Within r²SCAN, CuInAl$_4$S$_8$ in R3m, no. 160 is found to have an E_above_hull of 29 meV atom⁻¹, a cohesive energy of 4.22 eV per atom and a crystal density of 3.48 g/cc.

K3Na2IrO6 in C2/m was studied in r²SCAN, where its ⟨q$_{Bader}$⟩(K) equals 0.82 e, its ⟨q$_{Bader}$⟩(Na) equals 0.87 e, its ⟨q$_{Bader}$⟩(Ir) equals 2.39 e and its ⟨q$_{Bader}$⟩(O) equals -1.10 e.